Simulation summary

Formula & Case & Functional & Shortest bond length from Ta to the ligand's carbonyl O [Å] & Longest bond length from Ta to the ligand's carbonyl O [Å] & Bond distance between tantalum and the oxo oxygen [Å] & Ta–OH bond length [Å] \\
\hline
aqueous [TaO(C5H7O2)2(OH)] & distorted octahedral, singlet, ligand bound by 4 carbonyl O; ligand, in any protonation state: acetylacetonate & B3LYP-D4/C-PCM with no outer waters & 2.034 & 2.248 & 1.775 & 1.951 \\